Calculated properties

Task: estimate the DFT-r2SCAN result for the (11-2) surface of Ta2NiGe in P21/m (no spin).
Answer: surface energy 2.00 J/m²

Q: What does DFT-HSE06 give for Nb₃SiN in No. 63?
A: The calculated band gap is 0.00 eV.

Task: estimate the DFT-r2SCAN result for Dy₃Ni₄Si₄ in No. 71.
Answer: shear modulus 86 GPa and Young's modulus 212 GPa

Q: What does DFT-r2SCAN give for calcite-type iron borate?
A: The free energy of adsorbed OH is 1.55 eV, the overpotential of oxygen evolution is 0.53 V, the free energy of the step from OH to O is 1.76 eV and the distance from 1.6 eV of the free energy of the step from OH to O is 0.16 eV.

Task: estimate the r2SCAN (on a learned potential's structures, which DFT didn't relax again where its forces were small, with any size correction from that potential's own relaxations) result for ordered Ba₀.₈Sr₀.₂O in No. 87.
Answer: migration barrier for interstitial Cu along the easiest path 0.485 eV

Q: What does DFT-r2SCAN give for BaZn₃Sn in No. 107?
A: The energy of formation is -0.35 eV per atom.

Q: What does r2SCAN+rVV10 give for Li₆PbBi in No. 123?
A: The volume is 18.4 Å³ per atom.

Q: What does DFT-r2SCAN give for Li₂ZnSiTe₄(101) surface in No. 121?
A: The surface energy is 0.30 J/m².

Q: What does DFT-r2SCAN give for SbSiTe₃ in No. 148?
A: The electronic permittivity by r2SCAN is 15.65.

Task: estimate the DFT-r2SCAN result for Hf₇Au₁₀ in No. 64.
Answer: shear modulus 72 GPa and Young's modulus 188 GPa

Task: estimate the DFT-r2SCAN result for ordered Cd₀.₂₅Zn₀.₇₅Se in No. 215.
Answer: bulk modulus 61 GPa

Task: estimate the DFT-r2SCAN result for Sc4Co3Pt in Pmmm.
Answer: bulk modulus 113 GPa

Q: What does DFT-r2SCAN give for Fe₃Zn in No. 65 (remark: the magnetic order is undecided)?
A: The largest atomic moment is 2.82 μB, the magnetisation is 0.00 T, the size of the spin polarisation at Fermi level is 0.00 % and the lead of parallel spins over the best other order is -2 meV per magnetic atom.

Q: What does DFT-r2SCAN give for yttrium indium oxide in No. 185?
A: The density is 5.96 g/cm³, the energy above competing phases is 4 meV/atom and the cohesive energy is 5.85 eV/atom.

Q: What does DFT-r2SCAN give for Tl₂SnSeS₂ in No. 12?
A: The density is 6.35 g/cm³, the energy above competing phases is 7 meV/atom and the cohesive energy is 3.13 eV/atom.

Q: What does r2SCANh give for HoLu7Ta8O32 in C2 (remark: 4f levels left out)?
A: The calculated band gap is 5.55 eV.

Q: What does DFT-r2SCAN give for Ca₂Pd₃Ge(0001) surface in No. 166?
A: The work function is 2.73 eV.

Task: estimate the DFT-r2SCAN result for NaIn₇Nb₈F₄₈ in No. 148.
Answer: density 3.40 g/cm³, energy above competing phases 23 meV/atom and cohesive energy 4.77 eV/atom

Task: estimate the r2SCAN+rVV10 result for HfIn31Sb32 in P-43m.
Answer: shear modulus 20 GPa and Young's modulus 52 GPa

Q: What does DFT-r2SCAN give for lithium scandate in No. 141?
A: The depth of the self-trapped hole's level is 1.51 eV, the hole self-trapping energy is 0.43 eV and the depth of the level of a hole self-trapped on O is 1.51 eV.

Q: What does r2SCAN+rVV10 give for La2Zn5Sn in Cmcm?
A: The shear modulus is 45 GPa and the Young's modulus is 113 GPa.

Q: What does r2SCAN+rVV10 give for Ni₄HgSb₁₂ in No. 204?
A: The energy of formation is -0.12 eV per atom.

Task: estimate the DFT-r2SCAN result for SrTm₂S₄ in No. 62 (remark: 4f levels left out).
Answer: calculated band gap 2.22 eV

Task: estimate the DFT-r2SCAN result for ThMg₂Pd₅ in No. 139.
Answer: bulk modulus 124 GPa